First-principles data

Q: What does r²SCAN give for ZrW2Cr2MoN6 (P312, #149) (remark: doubtful: it includes the strain energy of another functional's geometry)?
A: The enthalpy of mixing ΔH_mix from the P312 end members ZrW2Mo3N6 and ZrW2Cr3N6 is 102.1 meV per atom.